{"compound": "AcMgPuO₆", "space_group": "P312", "method": "r2SCAN+U", "zz component of the O electric-field-gradient tensor in its principal axis system [×10²¹ V/m²]": 5.04, "(V_xx − V_yy)/V_zz at the O site": 0.03, "O quadrupolar coupling magnitude [MHz]": 3.12, "max. NQR freq. (O) [MHz]": 0.936}
{"compound": "Y₂Pd₅Cu₂Zn", "space_group": "P4/mbm", "method": "r²SCAN", "zz component of the Y electric-field-gradient tensor in its principal axis system [×10²¹ V/m²]": -4.02, "(V_xx − V_yy)/V_zz at the Y site": 0.16, "zz component of the Cu electric-field-gradient tensor in its principal axis system [×10²¹ V/m²]": -5.86, "(V_xx − V_yy)/V_zz at the Cu site": 0.60, "Cu quadrupolar coupling magnitude [MHz]": 31.2, "max. NQR freq. (Cu) [MHz]": 16.5}
{"compound": "CuTiSnS₄", "space_group": "Imma", "method": "r²SCAN", "zz component of the Cu electric-field-gradient tensor in its principal axis system [×10²¹ V/m²]": -0.60, "(V_xx − V_yy)/V_zz at the Cu site": 1, "Cu quadrupolar coupling magnitude [MHz]": 3.21, "max. NQR freq. (Cu) [MHz]": 1.85, "zz component of the Ti electric-field-gradient tensor in its principal axis system [×10²¹ V/m²]": -2.87, "(V_xx − V_yy)/V_zz at the Ti site": 0.38}
{"compound": "Tl2YGaBr6", "space_group": "R3", "method": "r2SCAN+rVV10", "zz component of the Y electric-field-gradient tensor in its principal axis system [×10²¹ V/m²]": 0.92, "(V_xx − V_yy)/V_zz at the Y site": 0.00, "zz component of the Ga electric-field-gradient tensor in its principal axis system [×10²¹ V/m²]": 1.21, "(V_xx − V_yy)/V_zz at the Ga site": 0.00, "Ga quadrupolar coupling magnitude [MHz]": 4.99, "max. NQR freq. (Ga) [MHz]": 2.50}
{"compound": "SrPtGa₂", "space_group": "Cmcm", "method": "r²SCAN", "zz component of the Sr electric-field-gradient tensor in its principal axis system [×10²¹ V/m²]": -7.15, "(V_xx − V_yy)/V_zz at the Sr site": 0.92, "Sr quadrupolar coupling magnitude [MHz]": 52.7, "max. NQR freq. (Sr) [MHz]": 8.16, "zz component of the Ga electric-field-gradient tensor in its principal axis system [×10²¹ V/m²]": 7.48, "(V_xx − V_yy)/V_zz at the Ga site": 0.02}
{"compound": "BiCuO(AsO4)", "space_group": "P-1", "method": "r2SCAN+U", "zz component of the Bi electric-field-gradient tensor in its principal axis system [×10²¹ V/m²]": -63.1, "(V_xx − V_yy)/V_zz at the Bi site": 0.33, "Bi quadrupolar coupling magnitude [MHz]": 644, "max. NQR freq. (Bi) [MHz]": 106, "zz component of the Cu electric-field-gradient tensor in its principal axis system [×10²¹ V/m²]": -19.2, "(V_xx − V_yy)/V_zz at the Cu site": 0.35}
{"compound": "TlHfSe₂F", "space_group": "P2₁/m", "method": "r2SCAN+rVV10", "zz component of the F electric-field-gradient tensor in its principal axis system [×10²¹ V/m²]": 3.02, "(V_xx − V_yy)/V_zz at the F site": 0.20}
{"compound": "ScZr₂Ga", "space_group": "P4/mmm", "method": "r²SCAN", "zz component of the Sc electric-field-gradient tensor in its principal axis system [×10²¹ V/m²]": -0.68, "(V_xx − V_yy)/V_zz at the Sc site": 0.00, "Sc quadrupolar coupling magnitude [MHz]": 3.60, "max. NQR freq. (Sc) [MHz]": 0.771, "zz component of the Zr electric-field-gradient tensor in its principal axis system [×10²¹ V/m²]": -2.26, "(V_xx − V_yy)/V_zz at the Zr site": 0.51}